Computed values

1. Mg2Pd4AuBi [#166], neutral Au vacancy, cell size N_atoms = 32: HSEsol density of states within about 0.4 eV of the Fermi energy 0.312 states/eV per atom
2. Ni3C [R-3c], Br substituting for C, 1 in 8: HSE06 density of states within about 0.4 eV of the Fermi energy 0.344 states/eV per atom